Calculated properties

orthorhombic Sr2Pd3AuGe4 (space group C222, #21) by DFT-r2SCAN → mean distance from Au to its 4 nearest neighbours 2.602 Å